First-principles data

With r²SCAN, we obtain for an O atom (bonded to 4 In; 3.11 Å from the defect) at interstitial H (charge +1; as a hydroxyl; nearest metals Zn at 2.4 Å, In at 2.6 Å, Zn at 2.7 Å, In at 2.7 Å and In at 2.8 Å) in amorphous In-Zn-O with In:Zn = 5:1 (remark: such values missed their lab check; a learned potential made the glass) a quadrupole coupling C_Q of ¹⁷O of 3.60 MHz and a field-gradient asymmetry η of 0.40.
With LAK on r²SCAN geometries, we obtain for an O atom (bonded to 3 In and 1 Ga; 3.08 Å from the defect) at an O vacancy with one H 2.3 Å away (charge -1; as H on metal; the missing O was bonded to 2 In and 2 Ga; the metals nearest to the vacant site are In at 1.8 Å, Ga at 2.2 Å, In at 2.4 Å, Ga at 2.4 Å and In at 2.8 Å) in amorphous In-Ga-Zn oxide (In:Ga:Zn = 3:2:1) (remark: such values missed their lab check; a learned potential made the glass; metals trap two of the electrons, and in HSE06 such forms are almost never as stable as charge +1) a quadrupole coupling C_Q of ¹⁷O of 1.97 MHz.
Calculations on an O atom (bonded to 1 In and 2 Ga at 1.83 to 2.10 Å) in amorphous In-Ga oxide (In:Ga = 1:5) (defect-free, quenched sample 4) with LAK on r²SCAN geometries (remark: such values missed their lab check; a learned potential made the glass) yield a quadrupole coupling C_Q of ¹⁷O of 5.32 MHz.
Calculations on an O atom (bonded to 2 In and 2 Ga; 3.42 Å from the defect) at interstitial H (charge +1; as a hydroxyl; nearest metals In at 2.4 Å, Ga at 2.4 Å, Ga at 2.5 Å, In at 2.6 Å and In at 3.8 Å) in amorphous In-Ga oxide (In:Ga = 1:1) with r²SCAN (remark: such values missed their lab check; a learned potential made the glass) yield a quadrupole coupling C_Q of ¹⁷O of 3.42 MHz and a field-gradient asymmetry η of 0.56.
Calculations on an O atom (bonded to 4 In at 2.16 to 2.30 Å) in amorphous In-Ga-O with In:Ga = 2:1 (defect-free, melt-quenched sample 3) with r²SCAN with semicore states (remark: such values missed their lab check; a learned potential made the glass) yield a quadrupole coupling C_Q of ¹⁷O of -1.95 MHz.
With LAK on r²SCAN geometries, we obtain for an O atom (bonded to 1 In and 2 Ga at 1.88 to 2.08 Å) in amorphous In-Ga-Zn oxide (In:Ga:Zn = 1:4:1) (defect-free, quenched sample 7) (remark: such values missed their lab check; a learned potential made the glass) a quadrupole coupling C_Q of ¹⁷O of 4.33 MHz.
Calculations on an O atom (bonded to 1 Ga and 2 Zn; 2.77 Å from the defect) at an O vacancy (charge +2; the missing O was bonded to 3 Ga; nearest metals Ga at 2.3 Å, Ga at 2.4 Å, Ga at 2.7 Å, Zn at 2.9 Å and Ga at 3.1 Å) in amorphous Ga-Zn-O with Ga:Zn = 2:1 with r²SCAN (remark: such values missed their lab check; a learned potential made the glass; includes a lasting rearrangement of the glass) yield a quadrupole coupling C_Q of ¹⁷O of 4.68 MHz and a field-gradient asymmetry η of 0.06.
With r²SCAN, we obtain for an O atom (bonded to 4 In; 3.11 Å from the defect) at an O vacancy (charge +2; the missing O was bonded to 3 In; nearest metals In at 2.3 Å, In at 2.7 Å, In at 2.8 Å, Zn at 2.9 Å and Zn at 3.0 Å) in amorphous In-Zn-O with In:Zn = 2:1 (remark: such values missed their lab check; a learned potential made the glass; includes a lasting rearrangement of the glass) a quadrupole coupling C_Q of ¹⁷O of -2.68 MHz and a field-gradient asymmetry η of 0.53.
With HSE06 on r²SCAN geometries, we obtain for an O atom (bonded to 3 In and 1 Zn; 3.17 Å from the defect) at an O vacancy with one H 4.4 Å away (charge -1; as H on metal; the missing O was bonded to 3 In; the metals nearest to the vacant site are In at 1.5 Å, In at 2.2 Å, Ga at 2.5 Å, In at 2.7 Å and In at 3.5 Å) in amorphous In-Ga-Zn oxide (In:Ga:Zn = 3:1:2) (remark: such values missed their lab check; a learned potential made the glass; it may ionize in a larger cell; metals trap two of the electrons, and in HSE06 such forms are almost never as stable as charge +1; includes a lasting rearrangement of the glass) a quadrupole coupling C_Q of ¹⁷O of -1.99 MHz.
Calculations on an O atom (bonded to 3 In and 1 Ga at 1.97 to 2.24 Å) in amorphous mixed oxide of indium, gallium and zinc in the atomic proportions 1:2:1 (defect-free, melt-quenched sample 8) with r²SCAN with semicore states (remark: such values missed their lab check; a learned potential made the glass) yield a quadrupole coupling C_Q of ¹⁷O of 2.11 MHz.
With r²SCAN, we obtain for an O atom (bonded to 3 Ga; 3.12 Å from the defect) at an O vacancy holding two H (charge +2; as one H on metal and a hydroxyl; the missing O was bonded to 2 Ga and 1 Zn; nearest metals Ga at 1.8 Å, Ga at 2.1 Å, Zn at 2.5 Å, Ga at 2.9 Å and Ga at 3.1 Å) in amorphous Ga-Zn-O with Ga:Zn = 5:1 (remark: such values missed their lab check; a learned potential made the glass) a quadrupole coupling C_Q of ¹⁷O of 4.79 MHz and a field-gradient asymmetry η of 0.57.
Calculations on an O atom (bonded to 2 In and 1 Zn; 3.34 Å from the defect) at an O vacancy (charge +2; the missing O was bonded to 2 In and 1 Zn; nearest metals In at 2.3 Å, Zn at 2.4 Å, In at 2.6 Å, Zn at 2.9 Å and In at 3.1 Å) in amorphous mixed oxide of indium, gallium and zinc in the atomic proportions 4:1:1 with r²SCAN (remark: such values missed their lab check; a learned potential made the glass) yield a quadrupole coupling C_Q of ¹⁷O of 6.00 MHz and a field-gradient asymmetry η of 0.50.
With r²SCAN with semicore states, we obtain for an O atom (bonded to 1 In and 3 Zn at 1.95 to 2.29 Å) in amorphous mixed oxide of indium, gallium and zinc in the atomic proportions 1:1:4 (defect-free, melt-quenched sample 5) (remark: such values missed their lab check; a learned potential made the glass) a quadrupole coupling C_Q of ¹⁷O of -2.68 MHz.
With r²SCAN, we obtain for an O atom (bonded to 1 In, 2 Ga and 1 Zn; 2.96 Å from the defect) at interstitial H (charge +1; as a hydroxyl; nearest metals In at 2.6 Å, In at 2.6 Å, In at 2.6 Å, Zn at 2.7 Å and Zn at 3.0 Å) in a-InGaZnO4 (cooling rate 3 K/ps) (remark: such values missed their lab check; a learned potential made the glass) a quadrupole coupling C_Q of ¹⁷O of 2.86 MHz and a field-gradient asymmetry η of 0.13.
With LAK on r²SCAN geometries, we obtain for an O atom (bonded to 1 Ga and 2 Zn; 3.72 Å from the defect) at an O vacancy (charge +2; the missing O was bonded to 1 Ga and 3 Zn; nearest metals Zn at 2.0 Å, Zn at 2.4 Å, Zn at 2.6 Å, Ga at 2.6 Å and Zn at 3.0 Å) in amorphous Ga-Zn-O with Ga:Zn = 1:5 (remark: such values missed their lab check; a learned potential made the glass) a quadrupole coupling C_Q of ¹⁷O of 3.28 MHz.
With LAK on r²SCAN geometries, we obtain for an O atom (bonded to 3 In and 1 Zn; 3.75 Å from the defect) at interstitial H (charge +1; as a hydroxyl; nearest metals In at 2.6 Å, In at 2.7 Å, In at 2.7 Å, Zn at 2.9 Å and Ga at 2.9 Å) in amorphous In-Ga-Zn oxide (In:Ga:Zn = 5:1:6) (remark: such values missed their lab check; a learned potential made the glass; includes a lasting rearrangement of the glass) a quadrupole coupling C_Q of ¹⁷O of 2.77 MHz.